formula & symmetry & system & method & remark & substitution energy [eV] \\
\hline
AlWO$_4$ & C2/m & point defect Sb$_\text{W}$, 1 of 6 replaced & DFT-LDA & doubtful: it includes the strain energy of another functional's geometry & 2.83 \\
BiAg$_4$Sb & F$\bar{4}$3m & point defect Si$_\text{Bi}$, 1 of 4 replaced & r2SCAN+SOC & doubtful: it includes the strain energy of another functional's geometry & 0.52 \\
Zr3SSe3Te2 & P3m1 & Nb substituting for Zr (site 3 of 3), 1 in 12 & r2SCAN+rVV10+SOC & doubtful: it includes the strain energy of another functional's geometry & 2.57 \\
TaRh7 & Fm-3m & Ir substituting for Rh (next to 12 Rh), 1 in 28 & HSE & doubtful: it includes the strain energy of another functional's geometry & -0.20 \\
La2Rh4ZnGa3 & P-4m2 & Ni substituting for Zn, 1 in 4 & PET-OMat-S (machine-learned potential) & - & 0.86 \\
2Ha-TaSe$_2$ & - & point defect I$_\text{Se}$, 1 of 16 replaced & r2SCAN+D3(BJ) & doubtful: the cells may differ in a second way, such as a distortion that only some of them made, so their differences needn't come from the stated change & -0.05 \\
Al$_6$Au$_3$Co & P3m1 & point defect Cd$_\text{Au}$ (next to 7 Al), 1 of 12 replaced & HSE & - & 2.10 \\
ZrAu & P4/mmm & Li substituting for Au, 1 in 16 & GGA-PBEsol & - & 1.25 \\
GeS$_2$ & P4$_2$/nmc & point defect Se$_\text{Ge}$, 1 of 8 replaced & vdW-DF-cx & - & 2.31 \\
Al$_3$In$_4$P$_6$As & R3m & point defect Ge$_\text{In}$ (site 1 of 4), 1 of 12 replaced & r²SCAN & - & 1.56 \\
Al$_3$Ga$_2$N$_3$P$_2$ & R3m & point defect Ge$_\text{P}$ (next to 1 Al and 3 Ga), 1 of 8 replaced & PET-OMAD-S (machine-learned potential) & - & 1.27 \\
Hf3Rh2In3 & P-62m & Pt substituting for Rh, 1 in 6 & AM05 & doubtful: it includes the strain energy of another functional's geometry & -0.39 \\
Al4Hf2ZrC6 & R3m & Sn substituting for Al (site 3 of 4), 1 in 16 & GGA-PBEsol & - & 1.89 \\
PdRh$_7$ & Fm$\bar{3}$m & point defect Li$_\text{Pd}$, 1 of 4 replaced & MACE-MPA-0 (machine-learned potential) & - & -0.53 \\
zeta-Sn$_3$Cu$_{10}$ & P6$_3$/m & point defect Mn$_\text{Cu}$ (site 1 of 4), 1 of 20 replaced & GGA-PBEsol & - & 0.73 \\
AlTa$_3$C$_2$ MAX phase & - & point defect Na$_\text{Ta}$ (3-fold site), 1 of 24 replaced & HSE & doubtful: it includes the strain energy of another functional's geometry & 3.54 \\